gaseous AuMe3(PMe3), name: trimethyl(trimethylphosphine)gold
functional: ωB97X-D3(BJ)
∠(C–Au–P)_max: 179 °